DFT results

| formula | symmetry | case | theory | density of states within about 0.2 eV of the Fermi level [states/eV per atom] |
|---|---|---|---|---|
| monoclinic CoGe | C2/m | (100) surface, 11.4 Å film | LDA | 0.716 |